Simulation summary

Within r2SCAN+rVV10, the band of the antisymmetric C-H stretch of CH3 bonded to O (the lower in wavenumber of 2 such; one mode per cell) at the reacting site after the step O-H* + O-Hf(OMe)3* → (O)2Hf(OMe)2* + MeOH (earlier: Hf(OMe)4 monomer binds at O-H and loses OMe as MeOH) on amorphous SiO2 with 4.1 OH per nm² (1.5 nm² cell) (remark: one small patch, and a learned potential made the glass; the product may have lower forms) is found to have a bond length averaged over the stretching bonds of 1.100 angstrom and a longitudinal interatomic force constant (Cartesian IFC) of the bond of 27.8 eV/Å².